First-principles data

AgCu3O2 (Cmce), +2% [100] uniaxial strain, lateral dimensions fixed / PBEsol0 / calculated VBM–CBM gap: 2.58 eV
VMoTe4, 2D form, lattice fixed to that of WMoTe4 / r2SCAN / average DOS within approximately ±0.2 eV of the Fermi level: 0.588 states/eV per atom
Ta3AlC2 MAX phase, biaxially strained by +2% in the (0001) plane, cell otherwise fixed / PBE / average DOS within approximately ±0.4 eV of the Fermi level: 0.252 states/eV per atom
ordered HgS0.75Se0.25 (P3m1) / Stillinger-Weber (force field) / arithmetic mean of the Voigt and Reuss shear moduli: 22.69 GPa / modulus of elasticity (Hill average): 60.85 GPa / elastic constant C11: 96.06 GPa / elastic constant C12: 50.38 GPa / elastic constant C13: 45.43 GPa / elastic constant C33: 100.3 GPa